GaBiO4 [Cmmm], (010) surface, 10.1 Å film; SCAN; ionization potential 7.97 eV
Bi$_{2}$S$_{3}$O$_{12}$ [No. 15], Se$_{\mathrm{S}}$ center (site 1 of 2), 1/6 substitution; DFT-r2SCAN; substitution energy 3.35 eV
Pb$_{4}$Se$_{3}$Te [No. 44], Sb$_{\mathrm{Pb}}$ center (site 2 of 3), 1/16 substitution; DFT-PBEsol; lattice constant a 6.176 Å; lattice constant b 12.36 Å; lattice constant c 6.192 Å; mean distance from the doped site to its 6 nearest neighbours 2.994 Å; change in volume per atom -0.665 %
Mg4RhGa [I4/mcm], neutral Ga vacancy, 24-atom cell; DFT-PBEsol; density of states within about 0.4 eV of the Fermi level 0.422 states/eV per atom
Zr5Al2Sn [Fmmm], Hf substituting for Zr (14-fold site), 1 in 20; DFT-PBEsol; substitution energy 0.13 eV
Sr$_{6}$GeO$_{8}$ [No. 225], In$_{\mathrm{Sr}}$ center, 16.7% In doping; DFT-r2SCAN; mean distance from the doped site to its 6 nearest neighbours 2.590 Å; change in volume per atom -0.041 %
LaLuO$_{2}$Bi$_{2}$S$_{4}$ [No. 74]; HSE06+D3(BJ) (remark: doubtful: it includes the strain energy of another functional's geometry); energy of mixing from LuOBiS2 and LaOBiS2 in the P4/nmm structure 6.614 meV/atom
AgCu$_{2}$BiF$_{8}$ [No. 97], Cr$_{\mathrm{Cu}}$ center, 1/4 substitution; DFT-r2SCAN (remark: doubtful: the moment doesn't fit the electron count, so bands are partly filled on this k-mesh); theoretical widest gap near the Fermi level 2.156 eV; theoretical gap between filled and empty levels 0.000 eV
InAlTe$_{3}$ [No. 9], (010)-oriented surface, 19.3 Å slab; DFT-HSE06; ionization potential 5.49 eV
BaCoS$_{2}$O$_{8}$ [No. 12], neutral Co$_{\mathrm{i}}$ center, cell size N$_{atoms}$ = 36; WC (remark: doubtful); theoretical widest gap near the Fermi level 0.427 eV
Y$_{2}$Ni$_{4}$AuAs$_{3}$ [No. 115]; DFT-r2SCAN; density of states within about 0.4 eV of the Fermi level 0.572 states/eV per atom
Ag$_{8}$In$_{2}$Sn [No. 12], (110)-oriented surface, 8.1 Å slab; DFT-HSE06; work function 4.09 eV
Hf$_{2}$ZrNbN$_{3}$ [No. 160], (11$\bar{2}$0)-oriented surface, 7.9 Å slab; DFT (LDA); work function 3.11 eV
Zn12Sb5As3O24 [P1]; DFT-PBEsol; density 4.750 g/cm³; mean distance to the nearest neighbour 1.902 Å; lattice constant a 5.245 Å; lattice constant b 8.311 Å; lattice constant c 16.24 Å; mean distance from As to its 3 nearest neighbours 1.794 Å
BiSO$_{3}$F [No. 11], (010)-oriented surface, 7.1 Å slab; SevenNet-l3i5 (machine-learned potential); surface energy 0.23 J/m²
Ta$_{3}$In, slab model of the (110) surface, ≈7 Å thick, In → Mg substitution at the outermost In sites; mBEEF; density of states within about 0.2 eV of the Fermi level 1.058 states/eV per atom
PtNi$_{2}$CuAl$_{2}$ [No. 99]; DFT-PBEsol; elastic constant C33 223.5 GPa; elastic constant C44 127.6 GPa; Poisson's ratio (Hill average) 0.355
Pb$_{3}$SnS$_{2}$Se$_{2}$ [No. 25], neutral V$_{\mathrm{Pb}}$ center (site 2 of 3), 32-atom cell, μ$_{i}$ = μ$_{i}$(pure element); DFT-PBEsol; defect formation energy 1.95 eV
Nb2VSi2 [P4/mbm]; DFT-r2SCAN; energy of formation -0.66 eV per atom
Ti3Ir2Zn3 [P-62m], (10-10) surface, 12.0 Å film; DFT-HSE06 (remark: doubtful: it includes the strain energy of another functional's geometry); surface energy 2.36 J/m²
Ta$_{2}$WV$_{3}$C$_{6}$ [No. 12]; DFT-PBEsol; density of states within about 0.4 eV of the Fermi level 0.463 states/eV per atom
Na$_{2}$ScSbTe$_{4}$ [No. 10], Ti$_{\mathrm{Sb}}$ center, 1/4 substitution; DFT (LDA); net spin moment of the cell 0.997 μB; largest spin moment on one atom 0.823 μB
Nb$_{2}$W$_{2}$CN$_{3}$ [No. 156], Bi$_{\mathrm{W}}$ center (site 1 of 4), 8.33% Bi doping; SCAN+rVV10; density of states within about 0.4 eV of the Fermi level 0.262 states/eV per atom
rhombohedral LaGaO$_{3}$, Nd$_{\mathrm{La}}$ center, 12.5% Nd doping; DFT-PBEsol; net spin moment of the cell 3 μB; largest spin moment on one atom 2.900 μB